First-principles data

The (10-10) surface of TiNbFe4 (P-3m1) (4.0 Å film) was studied in PBEsol+SOC (remark: doubtful), where its magnetic moment per atom equals 1.06 μB per atom. A (101) slab of CoLaSb₂ (#129) (11.9 Å thin film) was studied in WC, where its magnetic moment per atom equals 0.13 μB per atom. Within LDA, Co5Si (P4/mmm) is found to have a magnetic moment per atom of 0.98 μB per atom. Within HSE12, a (001) slab of dipotassium hexabromoosmate (#12) (5.9 Å thin film) is found to have a magnetic moment per atom of 0.22 μB per atom. Within LDA, a film, in (110) orientation, of AlMn₂Mo (~8 Å thick, outermost Al replaced by Sn) is found to have a magnetic moment per atom of 0.44 μB per atom. Within PBEsol, a (101) slab of Sn₂ZnTm (#129) (4.0 Å thin film) is found to have a magnetic moment per atom of 0.32 μB per atom. The (110) surface of Co4Cu (I4/m) (11.7 Å film) was studied in PBEsol, where its magnetic moment per atom equals 1.36 μB per atom. Within HSE06, a (112̄0) slab of CoBaF₆ (#166) (3.6 Å thin film) is found to have a magnetic moment per atom of 0.62 μB per atom.